Calculated properties

TaNi3 (R-3m), (0001) surface, 19.2 Å film; optB88-vdW; near-Fermi-level density of states (DOS, window half-width ≈ 0.2 eV) 0.422 states/eV per atom
Cd3Hg3Zn2Se8 (Cmm2), antimony-on-selenium substitution (next to 2 Cd, 1 Hg and 1 Zn), substituted fraction x = 1/16; MACE-MPA-0 (machine-learned potential); substitution energy E_sub 1.5 eV